HSE06 on r²SCAN geometries gives an O atom (bonded to 2 In and 2 Zn; 3.12 Å from the defect) at an O vacancy holding one H (charge -1; as H on metal; the missing O was bonded to 1 In and 3 Zn; nearest metals Zn at 1.8 Å, Zn at 2.0 Å, Zn at 2.2 Å, In at 2.7 Å and Zn at 3.0 Å) in amorphous indium zinc oxide with an atomic In:Zn ratio of 1:5 (remark: such values missed their lab check; a learned potential made the glass; it may ionize in a larger cell; metals trap two of the electrons, and in HSE06 such forms are almost never as stable as charge +1; includes a lasting rearrangement of the glass) a nuclear quadrupole coupling constant C_Q of ¹⁷O of 2.47 MHz.

PBEsol on HSE06 geometries predicts that the N(O)-N(O) associate in α-quartz GeO2 [No. 152] (charge -1, spin 1/2, about C1 symmetry, nucleus: Ge with 3 O at 1.74 to 1.77 Å and 1 N at 1.81 Å, 1.81 Å from the atom with the most spin) (remark: this charge is never the stable one) has a ⁷³Ge quadrupolar coupling constant of 29.4 MHz and an atomic spin population (Voronoi partitioning) of -0.002 electrons.

DFT (r2SCAN) gives a free-standing 1.02 nm diameter [0001] nanowire of trigonal Ta2N [No. 164] (30 atoms per unit cell, composition Ta20N10) (remark: this method missed its lab check on elements' work functions; magnetic here, unlike the bulk, perhaps spuriously) a work function Φ of 3.89 eV.

DFT-PBEsol predicts that the band of the antisymmetric Mo-Cl stretch of Cl bonded to Mo (one mode per cell) at the reacting site after the step O-MoCl4* + N2H4 → O-MoCl3(NHNH2)* + HCl (earlier: MoCl5 binds at O-H and loses Cl as HCl) on (101) surface of α-cristobalite SiO2 with 4.9 Q³ silanols/nm² (cell area 1.6 nm²) (remark: not checked against measurements; the product may have lower forms) has a per-cell infrared absorption intensity for light polarized normal to the surface of 2.0 km/mol.

rev-vdW-DF2 gives *N2H4 → *NH2NH + *H on CO*-precovered Rh(111), 9.9 CO* nm⁻² (surface cell area 1.01 nm²) a stretched N-H bond length in the TS geometry (bond breaking) of 1.56 Å, a magnitude of the TS imaginary frequency with the slab atoms held fixed of 1140 cm⁻¹, a Bader charge on the adsorbate in the transition state (net) of 0.17 e and a ZPE correction to E_a,fwd of -0.28 eV.

RPBE gives the symmetric [1-100]-tilt grain boundary on (11-22) in hcp Ru (44-site bicrystal supercell, smallest width 4.7 Å, 13 Å between boundaries, stretched along the boundary normal at 0 K with lateral dimensions fixed, 450 eV energy cutoff) (remark: not checked against measurements) a last normal stress before it first gives way of 33.1 GPa.

HSE06 ΔSCF gives a Ge atom (bonded to 4 Si at 2.39 to 2.40 Å; 3.8 Å from the defect's centre; 6.2 Å into the Si0.75Ge0.25 from the other interface) at a Ge vacancy (charge 0; 7.6 Å into the Si0.75Ge0.25 from the interface) in a stack of epi-Si0.75Ge0.25 on (001) Si with no strain relaxation (remark: atoms' shifts narrowly missed their lab check; one small model of the interface) a Ge 2p core-level shift (CLS) from the mean binding energy inside the Si0.75Ge0.25 in the absence of the defect of -0.09 eV.

hybrid DFT (HSE06) predicts that the W(Hf)-H(i) associate in ordered Hf0.5Zr0.5O2 [No. 7] (total spin moment of 1 μB in the 0 charge state and 2 μB in the -1 charge state, with a metastable structure in the 0 charge state) has an ε(0/-) − E_v of 3.93 eV and an E_c − ε(0/-) of 1.69 eV.